Calculated properties

Calculations on a C atom (bonded to 3 H and N; one of 3 alike) of intact adsorbed AlH3(NMe3) on Ru(0001) slab with an ordered (2×2) overlayer of O adatoms in threefold hcp positions (¼ monolayer) (adsorption density 0.99 nm⁻²) with r²SCAN ΔSCF on r²SCAN+rVV10 geometries (remark: not checked against measurements; at best metastable, as a reacted form is lower) yield an initial-state part of the C 1s shift (relative to C bonded to 3 H and N in gaseous AlH3(NMe3), after adding the adsorbate-free surface's work function) of 0.28 eV. Calculations on a C atom (in C3H7Cl2Si; bonded to 2 H and 2 C) of reacted Si(nPr)Cl3 (split into C3H7Cl2Si (on Ti) and Cl (on Ti)) on clean TiN(100) slab (adsorption density 0.86 nm⁻²) with r²SCAN ΔSCF on r²SCAN+rVV10 geometries (remark: not checked against measurements; other products may be lower) yield an initial-state part of the C 1s shift (relative to C bonded to 2 H and 2 C in gaseous Si(nPr)Cl3, after adding the adsorbate-free surface's work function) of -1.21 eV.